DFT results

Mn2CoNiGe2 in P2_1/m, monoclinic, neutral vacant Co site, cobalt-rich environment by DFT-r2SCAN => E_form 0.82 eV
Zr2Ti2N3 in Cmmm, orthorhombic by DFT-r2SCAN => volume 12.3 Å3/atom
LaBiO in P4/nmm, tetragonal, compare: mixture by DFT-PBEsol => DFT energy gap at the PBEsol level 0.00 eV
Ca7BeMn8Te8O48(10-10) surface in P3, trigonal by DFT-r2SCAN (remark: may be polar) => surface energy per unit area 1.40 J/m2
Pt4BeGe2Si in P2_1, monoclinic by DFT-PBEsol => volume 14.7 Å3/atom
Mo2TeI2 in Cmcm by DFT-r2SCAN => clamped-ion permittivity ε_∞ computed with the r2SCAN functional 11.62
Sr2NF in R-3m, rhombohedral by DFT-HSE06 => calculated minimum direct band gap 2.74 eV, calculated energy gap including spin-orbit interaction 2.61 eV, ρ 4.56 g/cm3, formation energy ΔE_cp relative to the most competing phases -39 meV per atom
ordered Hg0.25Cd0.75Te in I-42m, tetragonal by r²SCAN+rVV10 => elongation of the equilibrium crystal shape 1, degree of flatness of the equilibrium particle shape 1, dominant facet family's share of the equilibrium crystal shape (ECS) area 66 %, mean specific surface energy of the Wulff polyhedron 0.34 J/m2, ΔE_f (5 nm particle) -0.326 eV per atom, Wulff shape sphericity Ψ 0.91
KMn15S15Cl in Cm by DFT-r2SCAN => max. atomic moment 4.19 μ_B, saturation magnetization 0.08 T, energy advantage of parallel spin alignment over the best alternative arrangement -156 meV per magnetic atom
cubic perovskite SrTiO3(100) surface by r²SCAN+rVV10 => surface energy per unit area 1.60 J/m2
Lu6Nb6C11 in C2/m, monoclinic by DFT-r2SCAN => net magnetic moment μ 0.00 μB/atom
LiTa4Os5(110) surface in C2/m, monoclinic by DFT-r2SCAN => WF 4.26 eV
CdP2O6N2H6 in P3, trigonal by DFT-HSE06 => calculated minimum direct band gap 6.33 eV
ZnGa4As4Te in P-3m1, trigonal by r²SCAN+rVV10 => volume 23.5 Å3/atom
Lu6Sc5SiO17N in Cm, (110) surface by DFT-r2SCAN => surface energy per unit area 1.33 J/m2
Ti3O5(301) surface in C2/m, monoclinic by DFT-r2SCAN => WF 3.47 eV